{"formula": "Re₂C", "sg": "#194", "case": "(101̄0)-oriented surface, 7.4 Å film", "xc": "r2SCAN meta-GGA", "calculated bandgap [eV]": 0.00}
{"formula": "Sc₃AlIn₂N₆", "sg": "#8", "xc": "HSE06 hybrid DFT", "calculated bandgap [eV]": 2.52}